First-principles data

[r2SCAN meta-GGA] ordered Ta0.5Nb0.5WCo4 (P3m1, no. 156): ΔEf = 0.08 eV atom⁻¹
[SCAN] NbRh (P2/m, no. 10): ΔEf = -0.48 eV atom⁻¹
[RPA@r2SCAN] WCrFe (Imma, no. 74): ΔEf = 0.08 eV atom⁻¹
[r2SCAN meta-GGA] PbZnSSe (P2/m): ΔEf = -0.42 eV atom⁻¹
[r2SCAN meta-GGA] ZrAgZn2 (Fm-3m, no. 225): ΔEf = -0.18 eV atom⁻¹
[SCAN] Hf2InSi2 (Immm, no. 71) (remark: doubtful: it includes the strain energy of another functional's geometry): ΔEf = -0.40 eV atom⁻¹
[BEEF-vdW] Pd3Sn (Fm-3m): ΔEf = -0.45 eV atom⁻¹
[GAM] C10H18Br2N4Se2Sn (P-1) (remark: doubtful: it includes the strain energy of another functional's geometry): ΔEf = -0.19 eV atom⁻¹
[HSE06 hybrid DFT] Ag4Al5 (P-1, no. 2): ΔEf = -0.02 eV atom⁻¹
[GGA-PBEsol] NiCo3Al4 (P4/mmm, no. 123): ΔEf = -0.63 eV atom⁻¹
[GGA-PBEsol] TiPtCo2Si4 (Pm): ΔEf = -0.57 eV atom⁻¹
[GGA-PBEsol] La2Mn4RhB4 (Fmmm, no. 69): ΔEf = -0.36 eV atom⁻¹